DFT results

Calculations on cubic BaZrO3 (Pm-3m) with PBEsol yield a lowest optical phonon at the zone centre (negative if imaginary) of 109.4 cm⁻¹.